DFT results

At the (RPA+rSE)@PBEsol//r²SCAN+rVV10 level, the reaction HF(g) → HF(surface, split or whole) on HF-covered hydroxylated monoclinic HfO2(-111) (terminal OH 2.3 nm⁻², bridging OH 2.3 nm⁻², HF 1.5 nm⁻²) (1.31 nm² cell) (remark: not checked against measurements; rSE may overbind here) shows a mean reaction energy (from zero up to this coverage) of -1.83 eV.
At the RPBE//r²SCAN+rVV10 level, the reaction H2O(g) → O(surface) + H2(g) on initially bare Al(110), after adsorbing 6.7 O per nm² (0.90 nm² cell) (remark: r2SCAN+rVV10 missed its lab check; a rebuilt layer, which a real surface needn't reach) shows a mean reaction energy (from zero up to this coverage) of -1.72 eV.